DFT results

the reaction MoO(CH3)Cl2* + H* → MoOCl2* + CH4* on Mo(110) / r²SCAN+rVV10//rev-vdW-DF2 (remark: this method puts whole depositions too far uphill; a bond is so stretched that an adsorbate may be little more than its pieces) / reaction energy relative to isolated adsorbed species, without coadsorbate interactions 0.50 eV
amorphous HfO2 surface with an OH density of 6.7 nm⁻², reaction [C4H9S]* + MoO2Cl2 → Cl* + [C4H9S]MoO2Cl at a full inhibitor layer of butanethiol (bound by BuSH + OH* → C4H9S* + H2O; 3.3 per nm²), less one molecule per cell,, 10 Pa gas pressure, 1.19 nm² cell / transition-state theory on ωB97M-V//r²SCAN+rVV10 (remark: not checked against measurements; from a constrained structure, not a true saddle; one patch of a glass that a learned potential made; the constraint may raise the top; with estimated vibrations) / Arrhenius activation energy of the reaction from the adsorbed state at 400 °C 0.41 eV / common logarithm of the forward reaction rate coefficient (per second, from the adsorbed state) at 400 °C 10.1 / base-10 logarithm of the reverse rate coefficient in s⁻¹ at 400 °C 11.8 / decadic logarithm of the reaction probability per incident molecule at 400 °C -0.3
Gd-substituted wurtzite AlN (8.33% cation-site substitution), (0001) thin film, -2% epitaxial strain, one Al44Gd4N48 SQS supercell, lowest unconstrained path found for ferroelectric switching of 48 f.u. / PBEsol (remark: not checked against measurements) / energy barrier for polarization reversal 72.3 meV per formula unit
aqueous cleavage of the Ge-Ge bond of GeH3-GeH3 (a cluster model of germanium) by F⁻, direct mechanism with no adduct intermediate, 3 additional explicit waters, etchant concentration 1 mol/L / r²SCAN-D4/SMD//B3LYP-D4 (remark: this method missed its lab check; the change with temperature is unreliable; ωB97M-V's barriers for Ge and SiGe are far above those from measured etch rates) / per-bond log10 TST rate (rate in s⁻¹) for 1 M etchant at T = 80 °C -9.2
diamond cubic Si, substitutional palladium (Pd_Si), charge -1, spin 1/2, about C1 symmetry, nucleus: Pd with 4 Si at 2.31 to 2.36 Å, part of the defect and with the most spin / PBEsol on HSE06 geometries (remark: transition-metal guests' couplings missed their lab check; not the lowest state that a search found; the ground state is unsure; the orbital term is left out, and may be large) / anisotropic hyperfine parameter b for ¹⁰⁵Pd (A∥ = a + 2b) -13.8 MHz
gas-phase dissociation Fe(dmbd)(CO)2 → Fe(dmbd)(CO) + CO, dmbd: 2,3-dimethylbutadiene / r²SCAN-D4//ωB97X-D3(BJ) (remark: not checked against measurements; a ground state's spin is unsure) / 0 K bond dissociation energy 1.65 eV
bare (0001) face of cobalt, reaction MoCl5 → MoCl4* + Cl* at a full inhibitor layer of aniline (bound by aniline → C6H6N* + ½ H2; 2.0 per nm²), less one molecule per cell,, 10 Pa gas pressure, 1.47 nm² cell / transition-state theory on optB88-vdW//r²SCAN+rVV10 (remark: not checked against measurements; an unconfirmed saddle; its electronic state is in doubt; the product can fall back, so it assumes a further step that takes 1 s; with estimated vibrations) / common logarithm of the net per-site reaction rate in s⁻¹ at 250 °C, competition from other reactions ignored 3.4 / common logarithm of the net per-site reaction rate in s⁻¹ at 400 °C, competition from other reactions ignored 2.7 / common logarithm of the net per-site reaction rate in s⁻¹ at 550 °C, competition from other reactions ignored 2.2
gaseous GaH(PH3), name: hydrido(phosphine)gallium / PBE0-D3(BJ)//ωB97X-D3(BJ) (remark: not checked against measurements) / IP_vert 7.67 eV / ionization energy (adiabatic) 7.23 eV / VEA 0.14 eV / EA (adiabatic) 0.27 eV / E(neutral) − E(anion) at the anion's equilibrium geometry 0.36 eV
wurtzite GaN with Lu on 41.7% of the cation sites, stress-free, one quasi-random Ga28Lu20N48 cell, single domain / HSE06 (remark: the same calculation in r2SCAN+rVV10 missed its lab check) / d33 18.3 pm/V / d31 -7.4 pm/V / d15 -3.7 pm/V / d33,f with in-plane substrate clamping, along c 9.30 pm/V
reactant-complex minimum on the gas-phase potential energy surface for the oxidative addition Ru(CO)3 + SiH2Cl2 → Ru(SiH2Cl)Cl(CO)3, spin multiplicity 1 / PW6B95-D3(BJ)//ωB97X-D3(BJ) (remark: not checked against measurements) / H(298 K) − ΣH(free reactants, 298 K) -66.8 kJ/mol
perovskite CaTiO3:Hf (7 Hf_Ti per 8 f.u.), single quasirandom supercell with P-1 symmetry at zero stress / HSE06 on r²SCAN+rVV10 geometries (remark: not checked against measurements) / calculated energy band gap 4.97 eV
low-density non-crystalline InGaZnO4 (mass density 5.24 g/cm³), O atom (bonded to 2 In, 1 Ga and 1 Zn; 2.74 Å from the defect) at an O vacancy (charge 0; the missing O was bonded to 1 In, 1 Ga and 1 Zn; nearest metals Ga at 1.5 Å, Zn at 1.7 Å, In at 2.3 Å, Zn at 3.0 Å and Zn at 3.2 Å) / r2SCAN (remark: such values missed their lab check; a learned potential made the glass; the structure isn't a minimum in HSE06) / NQCC C_Q for ¹⁷O 4.02 MHz / asymmetry parameter η of the electric field gradient tensor 0.47